Simulation summary

Crystal	System	Functional	Remark	Result
gaseous BMe2(AsH3)	name: (arsine)dimethylboron	CCSD(T)//ωB97X-D3(BJ)	not checked against measurements; the neutral has a lower form; this method's vertical and adiabatic electronic energies are in an impossible order, so at least one is poor	adiabatic electron affinity (the anion is rearranged) 3.51 eV
gaseous ZrO2	name: zirconium dioxide	r²SCAN-D4//ωB97X-D3(BJ)	-	adiabatic electron affinity 1.59 eV
gaseous P(SMe)2	name: bis(methanethiolato)phosphorus	ωB97M-V//ωB97X-D3(BJ)	not checked against measurements	adiabatic electron affinity 1.71 eV
gaseous Mn(NH2)(CO)2	name: amidodicarbonylmanganese	ωB97M-V//ωB97X-D3(BJ)	not checked against measurements; a ground state's spin is unsure; spin-contaminated	adiabatic electron affinity 1.12 eV
gaseous ZrH2	name: zirconium dihydride	ωB97M-V//ωB97X-D3(BJ)	-	adiabatic electron affinity 0.70 eV
gaseous BH(AsH3)	name: (arsine)hydridoboron	r²SCAN-D4//ωB97X-D3(BJ)	not checked against measurements; a ground state's spin is unsure; a species has a lower, rearranged form; the neutral has a lower form; this method's vertical and adiabatic electronic energies are in an impossible order, so at least one is poor	adiabatic electron affinity (the anion is rearranged) 3.61 eV
gaseous AsMe(OtBu)	name: (tert-butoxo)(methyl)arsenic	ωB97M-V//ωB97X-D3(BJ)	not checked against measurements	adiabatic electron affinity 0.75 eV
gaseous Mo(NCMe)	name: (acetonitrile)molybdenum	CCSD(T)//ωB97X-D3(BJ)	not checked against measurements; a ground state's spin is unsure; the ion may have a lower form	adiabatic electron affinity 0.72 eV